{"compound": "MoO3", "space_group": "R-3c", "method": "r2SCAN", "modulus of rigidity (G) [GPa]": 62, "Young's modulus (Y) [GPa]": 135}
{"compound": "Mg2GeSe4", "space_group": "I-42m", "method": "r²SCAN+rVV10", "modulus of rigidity (G) [GPa]": 12, "Young's modulus (Y) [GPa]": 33}
{"compound": "PdBi", "space_group": "P6_3/mmc", "method": "r²SCAN+rVV10", "modulus of rigidity (G) [GPa]": 27, "Young's modulus (Y) [GPa]": 74}
{"compound": "K4NaLiP18", "space_group": "P1", "method": "r2SCAN", "modulus of rigidity (G) [GPa]": 7, "Young's modulus (Y) [GPa]": 18}